Simulation summary

* In2GaAlAs4 in P2221: r2SCAN modulus of rigidity 37 GPa, modulus of elasticity 93 GPa
* DyGaO3 in Fddd: r2SCAN modulus of rigidity 77 GPa, modulus of elasticity 200 GPa